First-principles data

formula  space group  case  theory  ²⁷Al quadrupolar coupling constant [MHz]  integrated spin magnetization in the atom's Voronoi volume [electrons]
AlN (aluminum nitride)  -  zinc-zinc pair (ZnAl–ZnAl), charge -1, spin 1/2, about Cs symmetry, nucleus: Al with 4 N at 1.86 to 1.90 Å, 1.86 Å from the atom with the most spin, mean of 2 alike  PBEsol on HSE06 geometries  3.07  0.001
alpha-Al2O3  #167  hafnium-hydrogen pair (Hf_Al–H_i), charge -1, spin 1/2, about C1 symmetry, nucleus: Al with 6 O at 1.83 to 1.98 Å, 3.66 Å from the atom with the most spin  PBEsol on HSE06 geometries  -2.86  0.007